Within PBEsol+SOC, BaSc2Sb2O (P4/mmm) is found to have an unscreened plasma energy ħω_pl of 2.2 eV, an rms Fermi velocity √⟨v_F²⟩ of 0.45 ×10⁶ m/s, a total DOS at the Fermi level (both spins) of 0.22 per eV per atom, a λe-ph of 0.20, a λtr of 0.21 and an energy below which phonons contribute 50% of the transport coupling constant λtr of 22 meV.
Within DFT-r2SCAN, HfAuGa (P-6m2) is found to have an ωp (E ∥ a) of 2.6 eV and a Drude plasma energy ħω_p in the c direction of 2.1 eV.
Within PBEsol+SOC, Ca2PtGe3 (P6/mmm) is found to have an unscreened plasma energy ħω_pl of 2.9 eV, an rms Fermi velocity √⟨v_F²⟩ of 0.55 ×10⁶ m/s, a total DOS at the Fermi level (both spins) of 0.23 per eV per atom, a λe-ph of 0.30, a λtr of 0.34 and an energy below which phonons contribute 50% of the transport coupling constant λtr of 9.7 meV.
Within DFT-r2SCAN, TiCu2P2 (P-3m1) is found to have an ωp (E ∥ a) of 2.1 eV and a Drude plasma energy ħω_p in the c direction of 3.0 eV.